Calculations on Ni4PdPt (space group No. 216) with vdW-DF-cx (remark: doubtful) yield a magnetic moment of 0.50 μB per atom.
Measurements on unstrained MnCoGe (Ni2In type, P63/mmc) find a saturation moment per atom of 0.92 μB (approximate). Calculations on hexagonal MnCoGe (space group P63/mmc) (+2.4% biaxial strain in the (10-10) plane) with DFT (LDA) yield a magnetic moment of 1.09 μB per atom.
Calculations on NiPtMn4 (space group No. 65) with PBEsol+SOC (remark: doubtful: the run may have ended in a false, metastable or unconverged electronic or spin state) yield a magnetic moment of 0.46 μB per atom.
With MS2, we obtain for MgCuF4 (space group P21/c) a magnetic moment of 0.17 μB per atom.
Calculations on V2MgTe4 (space group No. 12) with vdW-DF2 yield a magnetic moment of 0.57 μB per atom.
Calculations on Co4Ir3Ni (space group No. 21) with DFT-PBEsol (remark: doubtful: it relaxed to a cell whose proportions differ from the given one's by over 8%) yield a magnetic moment of 0.69 μB per atom.
With DFT-PBEsol, we obtain for MnPb2TeO6 (space group No. 225) (constrained to the Ba2MnTeO6 lattice) a magnetic moment of 0.50 μB per atom.
With DFT-PBEsol, we obtain for ZrNiF6 (space group No. 225) a magnetic moment of 0.25 μB per atom.
With DFT-PBEsol, we obtain for LaTi2Ga2 (space group I4/mmm) (on the lattice of LaSc2Ga2) a magnetic moment of 0.36 μB per atom.
With DFT-r2SCAN, we obtain for AlCo3Ge2 (space group P6/mmm) (on the lattice of SnCo3Ge2) a magnetic moment of 0.08 μB per atom.
With DFT (LDA), we obtain for K2RuBr6 (space group Fm-3m) a magnetic moment of 0.22 μB per atom.
With AM05, we obtain for MnAgZnIn (space group P4mm) (-1.5% uniaxial strain along [110]) a magnetic moment of 0.73 μB per atom.
With DFT-PBEsol, we obtain for VZr2Se3Te3 (space group No. 156) a magnetic moment of 0.13 μB per atom.
Calculations on LiNi3 (space group Pm-3m) with PBEsol+SOC yield a magnetic moment of 0.35 μB per atom.
Calculations on CoMoNb2 (space group No. 123) ([001] axis strained by +3.6%, remaining dimensions unchanged) with DFT-r2SCAN yield a magnetic moment of 0.34 μB per atom.
With optB88-vdW, we obtain for FeVF6 (space group No. 148) (under biaxial strain of -2% in the (0001) plane) a magnetic moment of 0.38 μB per atom.
Calculations on CuRh (space group No. 166) (constrained to the PtCu lattice) with DFT-HSE06 yield a magnetic moment of 0.31 μB per atom.
Calculations on tetragonal rutile VO2 (+2% uniaxial strain parallel to [110]) with HSE12s yield a magnetic moment of 0.33 μB per atom.
Calculations on Ni7Co (space group No. 225) with BLYP yield a magnetic moment of 0.74 μB per atom.
Calculations on Mn2Sr2OS2F2 (space group No. 139) with DFT (LDA) yield a magnetic moment of 0.00 μB per atom.
With DFT-PBEsol, we obtain for Ga3Ni4Mn (space group No. 166) a magnetic moment of 0.51 μB per atom.
With r2SCAN+SOC, we obtain for RuSi (space group No. 129) (constrained to the PtSi lattice) a magnetic moment of 0.34 μB per atom.
With PBEsol+SOC, we obtain for InNiTi (space group No. 194) (constrained to the TiPtIn lattice) a magnetic moment of 0.00 μB per atom.
With DFT-PBEsol, we obtain for Dy2CuAu (space group Fm-3m) (+1.5% shear strain between [110] and [001]) a magnetic moment of 2.36 μB per atom.